Computed values

crystal & system & functional & result \\
\hline
He + Mg system (two neutral atoms in free space) & μ < 0 if Mg is δ−, lowest-energy electronic solution found & scalar-relativistic r²SCAN & dipole moment at R = 0.25 Å -0.31 D; dipole moment at R = 0.3 Å -0.31 D; dipole moment at R = 0.35 Å -0.26 D; dipole moment at R = 0.4 Å -0.20 D; dipole moment at R = 0.45 Å -0.19 D; dipole moment at R = 0.5 Å -2.69 D \\
gaseous Ga(OSiH3) & name: (siloxo)gallium & ωB97M-V without VV10//ωB97X-D3(BJ) & permanent dipole moment 1.73 D \\